## gaseous Si(NCO)2, name: bis(isocyanato)silicon
ωB97M-V//ωB97X-D3(BJ) results
weight of Si-centered 3s orbitals in the vertical-ionization hole orbital: 37 %
weight of Si-centered 3p orbitals in the vertical-ionization hole orbital: 24 %
weight of N-centered 2p orbitals in the vertical-ionization hole orbital: 22 %
weight of O-centered 2p orbitals in the vertical-ionization hole orbital: 10 %
RMS radius of the orbital vacated by vertical ionization: 2.0 angstrom

## a-InGaZnO4 at a low density of 5.53 g/cm³, O atom (bonded to 1 In and 3 Zn at 1.90 to 2.20 Å), melt-quench model no. 5, without defects
r²SCAN results
remark: such values missed their lab check; a learned potential made the glass
electric quadrupole coupling constant C_Q of the O-17 nucleus: 2.77 MHz
quadrupolar asymmetry: 0.53

## a-SiO2 (4.1 OH/nm²), reaction [C2H3O2]* + MoO2Br2 → Br* + [C2H3O2]MoO2Br at a full inhibitor layer of acetic acid (bound by AcOH + OH* → C2H3O2* + H2O; 3.4 per nm²), lateral cell area: 1.45 nm²
optB88-vdW//r²SCAN+rVV10 results
remark: not checked against measurements; one patch of a glass that a learned potential made; the by-product is still bonded; the slab has a lower form
energy of the byproduct-bound intermediate relative to the separated reactants: 0.50 eV

## gas-phase reaction Si(CH3)3(NHSi(CH3)3) + cyclo[CH2SiH2CH2SiH2] → Si(CH3)3(CH2SiH2CH2SiH2NHSi(CH3)3), second reactant: a molecular model of a carbosilane ring of two Si; surface modeled: a low-k organosilicate
ωB97X-D3(BJ) results
ΔS of reaction at 1 bar and 298 K: -170.0 J/(mol K)
change in zero-point energy on reaction: 8.2 kJ mol⁻¹

## isolated neutral Lu–Pt atom pair, lowest electronic state found, relative to the separated-atom limit
scalar-relativistic r²SCAN results
remark: not checked against measurements
potential energy of interaction with the atoms 0.45 Å apart: 7341.1 eV
potential energy of interaction with the atoms 0.5 Å apart: 5161.4 eV
potential energy of interaction with the atoms 0.6 Å apart: 2610.0 eV
potential energy of interaction with the atoms 0.7 Å apart: 1412.5 eV
potential energy of interaction with the atoms 0.8 Å apart: 799.1 eV
potential energy of interaction with the atoms 0.9 Å apart: 464.0 eV

## aqueous conversion of [Pb(C3H2O4)(H2O)3] (seesaw, singlet, ligand bound by 1 carboxyl O) to [Pb(C3H2O4)(H2O)4] (square pyramidal, singlet, ligand bound by 1 carboxyl O), balanced by liquid water; ligand, in any protonation state: malonate
ωB97M-V/SMD//B3LYP-D4 with 12 explicit outer waters and a learned potential's vibrations results
remark: not checked against measurements; unsure by about 10 kJ/mol
standard Gibbs free energy change at 25 °C: 20.0 kJ mol⁻¹

## aqueous conversion of [In(NH3)(OH)(H2O)4]²⁺ (octahedral, singlet) to [In(NH3)(OH)(H2O)3]²⁺ (trigonal bipyramidal, singlet), equation balanced using liquid H2O
r²SCAN-D4/SMD//B3LYP-D4 with no outer waters results
remark: not checked against measurements
standard Gibbs free energy change at 25 °C: 26.7 kJ mol⁻¹

## second transition state in the aqueous cleavage of the Si-O bond of Si(OH)3-OCH3 (a cluster model of deposited SiO2) by acid hydrolysis with H3O⁺, 3 further explicit waters, etchant at 1 mol/L, associative path; at this point: Si-O breaks and H transfer
B3LYP-D4/C-PCM results
d(Si–O) for the bond to the leaving group: 2.084 angstrom
magnitude of the imaginary wavenumber: 505 cm⁻¹

## gas-phase dissociative electron attachment e⁻ + Zn(tBu)2 → Zn(tBu) + tBu⁻
PBE0-D3(BJ)//ωB97X-D3(BJ) results
remark: not checked against measurements
E_th (thermochemical, 0 K): 2.42 eV

## the reaction CHCHCHC* → CCHCHC* + H* on Co(0001)
harmonic transition-state theory on RPBE//rev-vdW-DF2 results
log10(k_f/s⁻¹) at 200 °C: 9.1
log10(k_f/s⁻¹) at 300 °C: 9.9
log10(k_f/s⁻¹) at 400 °C: 10.4
log10 of the reverse rate coefficient in s⁻¹ per surface site at 300 °C, for unit coverages of the reacting species: 8.9

## gaseous Ru(CO)4, name: tetracarbonylruthenium
ωB97X-D3(BJ) results
energy of zero-point vibrations: 0.898 eV

## NiSi(010) (Pnma, b < a and b < c) with 7.1 I atoms per nm² adsorbed on the clean surface, lateral cell area of 1.13 nm²
r²SCAN+rVV10 results
remark: a rebuilt layer, which a real surface needn't reach; the starting surface has a lower form
mean net atomic charge (Bader) before modification, surface Si that gains 1 added I neighbours: 0.29 e
⟨q_Bader⟩ after modification, surface Si coordinated by 1 added I: 0.69 e
mean bond length before surface modification of the Si–Ni and Si–Si backbonds that stay unbroken (surface Si that binds 1 of the added I atoms): 2.347 angstrom
modified-surface average length of uncleaved back bonds to nickel and silicon, for surface silicon bound to 1 of the introduced iodine atoms: 2.328 angstrom

## an As dangling bond (backed by two Ga and one In) near the interface of Al2O3 on In0.5Ga0.5As(110), 1.0 Å into the In0.5Ga0.5As from interface 2, the lower (110) face of In0.5Ga0.5As against Al2O3, Fermi level at the VBM of In0.5Ga0.5As, against H2 molecules
HISS results
remark: one site in one model; not checked against measurements
defect formation energy from the H-passivated site, charge state 0: 0.28 eV
defect formation energy from the H-passivated site, charge state -1: 0.29 eV

## aqueous [SnF2(OH)3(H2O)]⁻, octahedral, singlet
ωB97M-V/SMD//B3LYP-D4 with 12 explicit outer waters results
total IAO charge on the outer water molecules: -0.23 e

## gaseous SiH2(NMe2)2, name: bis(dimethylamino)silane
binary-encounter-Bethe (BEB) theory on Hartree-Fock orbitals with an ωB97M-V threshold results
remark: not checked against measurements
maximum total electron ionization cross section σ_max: 19.1 Å²
E(σ_max) for electron-impact ionization: 74 eV

## Ta_6 on O-terminated TiN(111), O filling every site of the next N layer, lowest in energy among the heaped or upright isomers
r²SCAN+rVV10 results
remark: an idealized termination
shortest Ta-Ta distance in the cluster: 2.50 angstrom
min. distance to a surface oxygen atom: 1.97 angstrom
cluster charge by Bader (QTAIM) partitioning: 4.23 e
Σm_Hirshfeld over the cluster atoms (spin only): 0.0 Bohr magnetons
E_adh (vs. isolated cluster at its as-adsorbed geometry, positive if bound): 11.57 eV